First-principles data

formula  space group  functional  remark  result
monoclinic Cu₁₂PdO₄(PO₄)₃  Cm, No. 8  r2SCAN  the magnetic order is undecided  largest atomic moment 0.29 μB; magnetisation 0.08 T; size of the spin polarisation at Fermi level 67 %; lead of parallel spins over the best other order 0.0 meV per magnetic atom
tetragonal RuNb₇Si₈O₃₂  I4̄2m, No. 121  PBEsol  -  largest atomic moment 2.64 μB; magnetisation 0.02 T; size of the spin polarisation at Fermi level 100 %; lead of parallel spins over the best other order -7 meV per magnetic atom
orthorhombic Co₂CuSnGe  Pmma, No. 51  r²SCAN+rVV10  -  largest atomic moment 0.88 μB; magnetisation 0.18 T; size of the spin polarisation at Fermi level 1 %; lead of parallel spins over the best other order 4 meV per magnetic atom
orthorhombic ZnW₂O₆  Pmn2₁, No. 31  r²SCAN+U  -  largest atomic moment 0.41 μB; magnetisation 0.00 T; lead of parallel spins over the best other order -35 meV per magnetic atom
triclinic K₄CoMo₃O₁₂  P1̄, No. 2  r²SCAN+U  -  largest atomic moment 2.54 μB; magnetisation 0.00 T; lead of parallel spins over the best other order -1 meV per magnetic atom
triclinic VTe₇S₈O₃₂  P1, No. 1  r2SCAN  the magnetic order is undecided  largest atomic moment 0.74 μB; magnetisation 0.02 T; lead of parallel spins over the best other order 0.0 meV per magnetic atom
orthorhombic Y₇Cu₂Te₂  Imm2, No. 44  r²SCAN+rVV10  the magnetic order is undecided  largest atomic moment 0.16 μB; magnetisation 0.00 T; size of the spin polarisation at Fermi level 0.00 %; lead of parallel spins over the best other order -1 meV per magnetic atom
MnCo3Ge2  P-3m1  r2SCAN  -  largest atomic moment 3.29 μB; magnetisation 1.01 T; size of the spin polarisation at Fermi level 57 %; lead of parallel spins over the best other order 57 meV per magnetic atom
orthorhombic Ta₂Fe₇  Fmmm, No. 69  r2SCAN  -  largest atomic moment 2.58 μB; magnetisation 1.52 T; size of the spin polarisation at Fermi level 11 %; lead of parallel spins over the best other order 60 meV per magnetic atom
La6BiS4  Cmcm  r²SCAN+rVV10  -  largest atomic moment 0.10 μB; magnetisation 0.00 T; size of the spin polarisation at Fermi level 0.00 %; lead of parallel spins over the best other order -11 meV per magnetic atom
orthorhombic SrLaO₂(O₂)  Amm2, No. 38  r²SCAN+rVV10  -  largest atomic moment 0.30 μB; magnetisation 0.00 T; lead of parallel spins over the best other order -2 meV per magnetic atom
cubic Fe₁₃Pt₃  Pm3̄m, No. 221  r2SCAN  -  largest atomic moment 3.08 μB; magnetisation 2.24 T; size of the spin polarisation at Fermi level 42 %; lead of parallel spins over the best other order 120 meV per magnetic atom